DFT results

hexagonal NaBa₃Ir₂O₉ (P6₃/mmc) by DFT (r2SCAN) -> heat of formation -2.0 eV per atom
Cs6InAs3 (P21/m) by hybrid DFT (HSE06) -> computed direct gap Eg^dir 1.27 eV, bandgap calculated with spin–orbit coupling (SOC) 1.23 eV
monoclinic Ti₂Cr₂C₃ (C2/m) by DFT (r2SCAN) -> elongation of the equilibrium crystal habit 1.12, flatness of the crystal's equilibrium form 1.05, Wulff area ratio A_{hkl}/A_total for the dominant form 66 %, area-averaged γ of the equilibrium crystal shape (ECS) 2.002 J/m^2, formation energy of a 5-nanometer particle -0.346 eV per atom, equilibrium morphology sphericity 0.83
rhombohedral Dy₂Rh₃Si(011̄5) slab (R3̄m) by DFT (r2SCAN) -> work function Φ 3.6 eV
tetragonal CrGa₂(100) slab (P4/mmm) by DFT (r2SCAN) -> surface energy σ 1.0 J/m^2
orthorhombic CdAlSbSe (Pca2₁) by DD-RSH-CAM with spin-orbit coupling -> computed energy band gap 1.9 eV
tetragonal BiIn₃Se₂(001) slab (I4/mmm) by RPBE -> surface energy σ 0.1 J/m^2
tetragonal ordered Zr₀.₈Ti₀.₂N(001) slab (I4/m) by RPBE (remark: on (001), next to Zr) -> Ea(H₂(g) dissociative adsorption, RPBE) 0.80 eV, transition-state energy ETS for dissociative adsorption of H₂ with the RPBE functional 0.80 eV, RPBE dissociative adsorption energy of H₂ (adjacent fragments) 0.21 eV
rhombohedral ZrSnO₃ (R3̄), Ag interstitial (Agᵢ) by the study of a defect (r2SCAN+rVV10, against HSE06's band edges) -> defect formation energy for a midgap Fermi level, minimized over the allowed atomic chemical potentials 1.79 eV, midgap interstitial formation energy E_form relative to the elemental phase 1.79 eV
orthorhombic Rb₂SnP₂ (Ibam) by hybrid DFT (HSE06) -> mean atomic volume 34 Å^3/atom
monoclinic Y₆C₃I₂ (C2/m) by DFT (r2SCAN) -> density 5.21 g/cm3, formation energy with respect to competing phases 54 meV/atom, cohesive energy 5.30 eV per atom, density of states at the Fermi level 0.43 per eV per atom
chalcopyrite CuBSe2 (I-42d), Be on B's site by the study of a defect (r2SCAN, against HSE06's band edges) -> formation energy of the dopant with the Fermi level at midgap -0.69 eV